According to PBEsol, ordered LiIn<sub>0.5</sub>Ga<sub>0.5</sub>Te<sub>2</sub> in I-4 has an electron band mass of 0.21 m_0.
According to PBEsol, lanthanum fluoride selenide (LaSeF) in R-3m has an electron band mass of 0.85 m_0.
According to AK13, the beryllium magnesium tin arsenide BeMgSn<sub>2</sub>As<sub>4</sub> in I-4 (remark: doubtful) has an electron band mass of 0.28 m_0.
At the r2SCAN level, Mg<sub>2</sub>PAt in I-42d shows an electron band mass of 0.17 m_0.
According to vdW-DF3-opt2, ordered In<sub>0.25</sub>Ga<sub>0.25</sub>Al<sub>0.5</sub>Sb in P-4m2 has an electron band mass of 0.03 m_0.
At the r2SCAN+D3(BJ) level, Bi<sub>2</sub>Ag<sub>2</sub>O<sub>2</sub>SSe in P4mm shows an electron band mass of 0.24 m_0.
According to rev-vdW-DF2, ordered SnSe<sub>1.25</sub>S<sub>0.75</sub> in Cm (remark: doubtful: the gap is so narrow that the bands may be inverted) has an electron band mass of 0.32 m_0.
According to r2SCAN, zinc titanium nitride (ZnTiN<sub>2</sub>) in I-42d has an electron band mass of 0.73 m_0.
At the HSE06 level, Ga2Al5P4As3 in R3m shows an electron band mass of 0.34 m_0.
According to PBEsol, ordered AlAs<sub>0.25</sub>Sb<sub>0.75</sub> in Pmm2 has an electron band mass of 0.16 m_0.
At the r2SCAN level, Ga<sub>2</sub>CuS<sub>3</sub>Br in Cm shows an electron band mass of 0.25 m_0.
At the r2SCAN+D3(BJ) level, Ag<sub>2</sub>H<sub>6</sub>N<sub>2</sub>IBr in Pm shows an electron band mass of 0.38 m_0.
According to GFN1-xTB (tight binding), ordered Zr<sub>0.5</sub>Ti<sub>0.5</sub>SeS<sub>2</sub> in Pm (remark: doubtful: it relaxed to a cell whose proportions differ from the given one's by over 8%) has an electron band mass of 0.17 m_0.
According to PBEsol, SbLaO<sub>3</sub> in R3m has an electron band mass of 0.79 m_0.
According to revTPSS, BaAl2S4 in I422 has an electron band mass of 0.65 m_0.
At the LDA level, the lead bismuth sulfide Pb<sub>3</sub>Bi<sub>2</sub>S<sub>6</sub> in R-3m shows an electron band mass of 0.21 m_0.